Calculated properties

According to RPBE at r²SCAN's lattice, the Al_Si defect in 4H-SiC (4H polytype, charge -1, C3v symmetry) has a mean distance from Al to 4 C neighbours (for the defect's Al) of 1.974 Å.